Calculated properties

When the gas-phase dissociation AlBr3(PMe3)⁺ → AlBr3⁺ + PMe3 is calculated with ωB97M-V//ωB97X-D3(BJ) (remark: not checked against measurements), the dissociation energy at 0 K is 2.98 eV. When the gas-phase dissociation InMeBr2⁻ → InBr2⁻ + CH3 is calculated with ωB97M-V//ωB97X-D3(BJ) (remark: not checked against measurements), the dissociation energy at 0 K is 0.99 eV. We ran ωB97M-V//ωB97X-D3(BJ) on the gas-phase dissociation In(CH2Ph)Cl2⁻ → InCl2 + CH2Ph⁻ (remark: not checked against measurements) and found that its dissociation energy at 0 K is 3.16 eV. When the gas-phase fragmentation [GeCl(NH2)2]⁺ → [GeCl(NH2)]⁺ + NH2 is calculated with ωB97M-V//ωB97X-D3(BJ) (remark: not checked against measurements), the dissociation energy at 0 K is 4.08 eV. We ran ωB97M-V//ωB97X-D3(BJ) on the gas-phase dissociation Hacac⁻ → CH3C(O)CHC(CH2)OH⁻ + H (parent molecule: acetylacetone (enol)) (remark: not checked against measurements; more diffuse functions might bind the anion more; the ion is at best metastable; a dipole-bound anion wouldn't show in this basis) and found that its dissociation energy at 0 K is 1.64 eV. When the gas-phase dissociation InCl2(NSi2H6)⁻ → InCl2⁻ + NSi2H6 is calculated with ωB97M-V//ωB97X-D3(BJ) (remark: not checked against measurements), the dissociation energy at 0 K is 2.20 eV. When formation of the H⁺ fragment ion from gaseous RhH(CO)⁺ by neutral loss of Rh(CO) is calculated with ωB97M-V//ωB97X-D3(BJ) (remark: not checked against measurements; unsure, as CCSD(T) disagrees), the dissociation energy at 0 K is 8.11 eV. We ran ωB97M-V//ωB97X-D3(BJ) on the gas-phase dissociation Si(allyl)F3⁻ → SiF3 + allyl⁻ (remark: not checked against measurements; the ion is at best metastable) and found that its dissociation energy at 0 K is 2.46 eV.